{"compound": "bare Cu(111) substrate", "system": "ordered monolayer of the thiol C4H10S (R-SH → RS* + ½ H2, R = butyl), areal density 3.64 nm⁻², 1-molecule supercell", "method": "BEEF-vdW on rev-vdW-DF2 geometries", "remark": "this kind of calculation missed its lab check; without the metal adatoms that real thiolates bind; such changes were mostly too negative", "change in work function on coating [eV]": -0.87}
{"compound": "PF2 adsorbed on NiAl(110) exposing both Al and Ni atoms", "method": "rev-vdW-DF2", "remark": "this method missed its lab check", "formation energy (against HF(g), PH3(g) and H2(g)) [eV]": -1.59}
{"compound": "splitting of adsorbed cyclo[CH(SiCl)CHCHCHCH] into adsorbed Cp and adsorbed SiCl on the Si-terminated (111) facet of CoSi2", "method": "rev-vdW-DF2", "remark": "not checked against measurements", "reaction energy (each species adsorbed separately) [eV]": 0.01}
{"compound": "capacitor at V = 0 (film: wurtzite Al0.67Sc0.33N (0001), both electrodes: TiN (111) with Ti termination)", "system": "8 cation planes thick, ordered alloy with zigzag chains of the rarer cation, rock-salt TiN strained to fit the film, abrupt single-domain model, with 2/3 N added for each outermost cation at its top interface, polarized toward the top interface, at the interface that the polarization points away from", "method": "r²SCAN+rVV10", "remark": "not checked against measurements; the electrode is strained by up to 5.6%", "areal density of contacts from the film's Sc to the electrode's Ti [per nm²]": 14.5, "shortest length of contacts from the film's Sc to the electrode's Ti [Å]": 2.69, "mean length of contacts from the film's Sc to the electrode's Ti [Å]": 3.18}
{"compound": "m-zirconium(IV) oxide", "system": "K_i, in the lowest-energy configuration along its migration path", "method": "DFT-HSE06", "remark": "a rival form or path lies close; not checked against measurements", "lowest principal value of the elastic dipole (positive if it expands the crystal) (charge +1, Fermi level at the valence band top) [eV]": 10.9, "middle principal value of the elastic dipole (positive if it expands the crystal) (charge +1, Fermi level at the valence band top) [eV]": 21.0, "highest principal value of the elastic dipole (positive if it expands the crystal) (charge +1, Fermi level at the valence band top) [eV]": 22.2}
{"compound": "Ta substituting for Si at the (112)[1-10] symmetric tilt grain boundary in C11b MoSi2", "system": "one solute atom per 0.82 nm²", "method": "DFT-PBEsol", "remark": "not checked against measurements", "Rice-Wang change in the work of separation per solute atom (negative if embrittling) (solute at its most stable site on either fracture surface) [eV]": 0.39}
{"compound": "the gas-phase dissociative ionization e⁻ + V(O)Me3 → VMe3 + O⁺ + 2 e⁻", "method": "ωB97M-V//ωB97X-D3(BJ)", "remark": "not checked against measurements; unsure, as CCSD(T) disagrees", "thermochemical threshold energy at 0 K [eV]": 20.05}
{"compound": "titanium disilicide", "space_group": "Cmcm", "system": "Ni_Si, 4c silicon site, first neighbor another silicon atom 2.51 Å away", "method": "DFT-r2SCAN", "relaxation volume (216-site supercell) [Å³]": -4.1, "distance from the defect atom to the nearest Si atom [Å]": 2.38, "displacement of the Ni defect atom from the center of its site [Å]": 0.09, "Bader charge of the Ni defect atom [e]": -0.54}
{"compound": "(benzene)(1,3-cyclohexadiene)ruthenium adsorbed on bare Mo(110)", "system": "coverage 0.89 per nm², intact", "method": "r²SCAN+rVV10", "remark": "partly dissociated, with a bond stretched by over 18%", "net Bader charge on the adsorbate [e]": -1.84, "work function change on adsorption [eV]": -1.39}
{"compound": "a-In-Ga-O (cation ratio In:Ga = 3:1)", "system": "O atom (neighbours In at 2.11 Å (which has 5 O), In at 2.12 Å (6 O), In at 2.21 Å (6 O), In at 2.45 Å (6 O)), defect-free, melt-quenched sample 2, broadened by 1 eV, energy scale aligned to the experimental peak of ZnO", "method": "LAK with a full core hole on r²SCAN geometries", "remark": "such values missed their lab check; a learned potential made the glass", "onset of the O K-edge absorption (where the cross-section reaches 0.25 Mb) [eV]": 531.38, "centroid of the O K-edge absorption (over 528 to 548 eV) [eV]": 538.13, "peak energy of the O K-edge absorption (1st of 2 peaks) [eV]": 533.1, "peak energy of the O K-edge absorption (2nd of 2 peaks) [eV]": 539.2}
{"compound": "3-layer stack of H-MoTe2 in AbA BcB CaC stacking", "system": "stacking listed bottom to top, anions in uppercase, symmetric dual-gate doping, electronic temperature 300 K, fixed atomic positions", "method": "r²SCAN+rVV10", "remark": "not checked against measurements", "share of the carriers on layer 1 from the bottom with 1×10¹³ electrons per cm²": 0.47, "share of the carriers on layer 2 from the bottom with 1×10¹³ electrons per cm²": 0.37, "share of the carriers on layer 3 from the bottom with 1×10¹³ electrons per cm²": 0.17, "share of the carriers on layer 1 from the bottom with 3×10¹³ electrons per cm²": 0.44, "share of the carriers on layer 2 from the bottom with 3×10¹³ electrons per cm²": 0.30, "share of the carriers on layer 3 from the bottom with 3×10¹³ electrons per cm²": 0.26}
{"compound": "wurtzite GaN", "space_group": "P63mc", "system": "interstitial Ti, charge +3, spin 1/2, about Cs symmetry, nucleus: N with 1 Ti at 1.83 Å and 3 Ga at 1.98 to 2.05 Å, 1.83 Å from the atom with the most spin", "method": "PBEsol on HSE06 geometries", "isotropic ¹⁴N hyperfine coupling a [MHz]": -3.45, "axial ¹⁴N hyperfine coupling b (A∥ = a + 2b) [MHz]": 0.69, "quadrupole coupling eQVzz/h of ¹⁴N [MHz]": -1.87, "net spin on the atom (in its Voronoi cell) [electrons]": -0.020}
{"compound": "gaseous Ta(NEt)H3", "system": "name: (ethylimido)trihydridotantalum", "method": "ωB97M-V//ωB97X-D3(BJ)", "Ta 5d share of the extra electron's orbital in the relaxed anion [%]": 85, "H 1s share of the extra electron's orbital in the relaxed anion [%]": 6, "share of the extra electron's orbital in the relaxed anion that lies outside the free atoms' occupied shells [%]": 4, "root-mean-square radius of the extra electron's orbital in the relaxed anion [Å]": 1.6}
{"compound": "an O vacancy near the interface of amorphous Al2O3 on bixbyite In2O3(001)", "system": "2.4 Å into the bixbyite In2O3 from interface 1, total charge 0, reaction: the O vacancy + H2 → 2 H on its cations", "method": "DFT-r2SCAN", "remark": "one path at one site in one model; the products have a lower arrangement; only H's modes are counted; not checked against measurements", "zero-point correction to the forward barrier (with hydrogen) [eV]": -0.170, "zero-point correction to the forward barrier (with deuterium) [eV]": -0.120, "zero-point correction to the reverse barrier (with hydrogen) [eV]": -0.085, "zero-point correction to the reverse barrier (with deuterium) [eV]": -0.060, "zero-point correction to the reaction energy (with hydrogen) [eV]": -0.084, "zero-point correction to the reaction energy (with deuterium) [eV]": -0.060}
{"compound": "non-bridging O bonded to one Hf near the a-HfO2/1L WS2 interface", "system": "1.4 Å into the amorphous HfO2 from interface 1, total charge 0, reaction: O-H + H′2 → O-H′ + HH′", "method": "HSE06+D3(BJ) + transition-state theory with a kT/h prefactor", "remark": "one path at one site in one model; not checked against measurements", "log10 of the zero-point-corrected forward rate per second (at 125 °C)": -8.1, "log10 of the zero-point-corrected forward rate per second (at 400 °C)": 0.7, "log10 of the zero-point-corrected reverse rate per second (at 125 °C)": -7.3, "log10 of the zero-point-corrected reverse rate per second (at 400 °C)": 1.2}
{"compound": "isolated Rh⁰–La⁰ atom pair", "system": "positive sign corresponds to δ+ on La, lowest electronic state obtained", "method": "scalar-relativistic r²SCAN", "dipole moment (0.35 Å apart) [D]": 1.08, "dipole moment (0.4 Å apart) [D]": 2.10, "dipole moment (0.45 Å apart) [D]": 4.14, "dipole moment (0.5 Å apart) [D]": 1.29, "dipole moment (0.6 Å apart) [D]": -1.55, "dipole moment (0.7 Å apart) [D]": 2.49}